Simulation summary

Within RPBE at r2SCAN's lattice, interstitial H in zinc-blende ZnS (F-43m) (charge +1, C3v symmetry) is found to have a H–S bond length at the defect (64-site supercell, single k-point) of 1.349 angstrom.